First-principles data

Formula  Symmetry  Case  Functional  Remark  Surface energy [J m⁻²]
PbClBr(110) slab  Pnma, No. 62  3.9 Å thick film  PET-OMAD-S (machine-learned potential)  -  0.1
In$_2$GaTe$_3$(110) slab  I4/mmm, No. 139  6.1 Å thick film  r²SCAN  -  0.1
L10 VRh(101) slab  -  10.8 Å thick film  r2SCAN+rVV10  doubtful: it includes the strain energy of another functional's geometry  2.6
Ir$_2$Co$_4$Pt(100) slab  Imm2, No. 44  3.9 Å thick film  GGA-PBEsol  -  2.9
BiNbO$_4$(110) slab  Cmc2$_1$, No. 36  11.3 Å thick film  SevenNet-0 (machine-learned potential)  -  0.4
Fe$_3$Pt$_4$Ni$_2$(100) slab  C2/m, No. 12  15.7 Å thick film  HSE  doubtful: it includes the strain energy of another functional's geometry  1.9
MgZn$_3$SSe$_3$(010) slab  Cm, No. 8  10.0 Å thick film  GGA-PBEsol  -  0.4
Ba$_2$PtSi(11$\bar{2}$0) slab  R3m, No. 160  4.3 Å thick film  BEEF-vdW  doubtful: it includes the strain energy of another functional's geometry  0.5
Zr$_6$C$_2$O(010) slab  Pnnm, No. 58  11.3 Å thick film  LDA  doubtful: it includes the strain energy of another functional's geometry  2.4
La$_2$Zn$_3$Al$_6$(10$\bar{1}$0) slab  P$\bar{6}$2m, No. 189  20.1 Å thick film  PET-OMat-S (machine-learned potential)  -  1.1
MoPtNi$_2$(100) slab  I$\bar{4}$m2, No. 119  5.4 Å thick film  r2SCAN+rVV10  -  3.1
Sc$_5$RuPd$_4$(110) slab  P4/mmm, No. 123  9.1 Å thick film  HSE03  doubtful: it includes the strain energy of another functional's geometry  1.4